Crystal  Case  Theory  Remark  Calculated mean energy of the lowest Pb p level in the gap (above the valence band edge) [eV]  Calculated bottom of the lowest Pb p level in the gap (above the valence band edge) [eV]  Calculated top of the lowest Pb p level in the gap (above the valence band edge) [eV]  Filling of the lowest Pb p level in the gap [%]  Share on Pb of the lowest Pb p level in the gap [%]
3.0×10²¹ cm⁻³ Pb-doped SiC (polytype 4H, P63mc, C-site dopant fraction 6.25%)  neutral dopants periodically arranged on hexagonal sites (4 Si neighbors, symmetry 3m), undoped lattice constants from r2SCAN, SOC omitted  TASK on r²SCAN geometries  not checked against measurements; the structure may be peculiar to so small a cell; another form is close in energy, and other methods may prefer it; the doped cell is a semimetal  1.33  0.94  1.70  100  34